Simulation summary

formula  symmetry  case  functional  remark  result
Cu2Ti3CrS8  R-3m  Te substituting for S (next to 1 Cu and 3 Ti), 1 in 16  r²SCAN  not the ground state; doubtful: the cells may be in different spin or electronic states, so their differences needn't come from the stated change  spin polarisation in the vicinity of the Fermi level 9.99 %; total spin moment m_s of the cell 6.096 μB
TbB12  Fm-3m  -  HISS  doubtful: differences from other cells or methods may come from unequal k-meshes, smearings or other settings  spin polarisation in the vicinity of the Fermi level -66.57 %
(110)-oriented CePdIn4 surface  Cmcm  t_film = 4.4 Å  GGA-PBEsol  doubtful: differences from other cells or methods may come from unequal k-meshes, smearings or other settings  spin polarisation in the vicinity of the Fermi level 70.23 %
Zr2Co2Au  P4/mbm  neutral Zr vacancy (V_Zr), 30-atom simulation cell  r²SCAN  -  spin polarisation in the vicinity of the Fermi level -8.48 %; max. atomic spin moment m_s 1.331 μB
(110)-oriented Mg3Gd surface  Fm-3m  t_film = 7.7 Å  LDA (VWN)  not the ground state  spin polarisation in the vicinity of the Fermi level -34.81 %; max. atomic spin moment m_s 7.018 μB
NaRhF6  Fm-3m  -  DFT-LDA  -  spin polarisation in the vicinity of the Fermi level -84.79 %; max. atomic spin moment m_s 1.181 μB
(110)-oriented Fe5Co2Pt2Ni surface  P4mm  t_film = 7.6 Å  HSE  doubtful  spin polarisation in the vicinity of the Fermi level -22.63 %
LiIrF6  R-3  Na-on-Li substitution (Na_Li), substituted fraction x = 1/4  MS0  -  spin polarisation in the vicinity of the Fermi level -92.44 %; total spin moment m_s of the cell 8 μB; max. atomic spin moment m_s 1.312 μB
CaCo3V4O12  Im-3  Cl substituting for O, 1 in 24  r²SCAN  doubtful: the cells may differ in a second way, such as a distortion that only some of them made, so their differences needn't come from the stated change  spin polarisation in the vicinity of the Fermi level 49.51 %; total spin moment m_s of the cell 23 μB; max. atomic spin moment m_s 2.583 μB
ErCoGa5  P4/mmm  neutral Co vacancy (V_Co), 28-atom simulation cell  GGA-PBEsol  -  spin polarisation in the vicinity of the Fermi level -69.92 %; total spin moment m_s of the cell 9.488 μB; max. atomic spin moment m_s 2.503 μB
(110)-oriented MnNiSn surface  F-43m  t_film = 6.1 Å  HSE  doubtful  spin polarisation in the vicinity of the Fermi level 10.68 %
Y2V2O7  Fd-3m  -  r²SCAN  -  spin polarisation in the vicinity of the Fermi level 99.96 %; max. atomic spin moment m_s 0.898 μB
(110)-oriented Fe2PtPd surface  P4/mmm  t_film = 3.8 Å  r²SCAN  -  spin polarisation in the vicinity of the Fermi level -69.72 %; max. atomic spin moment m_s 3.313 μB
TiBr2Cl  Ama2  -  rVV10  doubtful  spin polarisation in the vicinity of the Fermi level 23.06 %
(11-20)-oriented NiAgCu2 surface  R3m  t_film = 5.3 Å  r²SCAN  doubtful  spin polarisation in the vicinity of the Fermi level -32.23 %
(11-20)-oriented Co2Ag2Cu surface  R3m  t_film = 8.0 Å  r²SCAN  doubtful  spin polarisation in the vicinity of the Fermi level -27.51 %